Computed values

LuAg₂ (space group I4/mmm) was studied in r²SCAN, where its electronic DOS at the Fermi energy equals 0.32 per eV per atom.
YNi2Al2 (space group I4/mmm) was studied in r²SCAN, where its electric field gradient Vzz at Al equals -0.40 ×10²¹ V/m², its (Vxx − Vyy)/Vzz at the Al site equals 0.00, its unsigned quadrupole coupling constant (QCC) of Al equals 1.41 MHz and its frequency of the uppermost Al NQR line equals 0.423 MHz.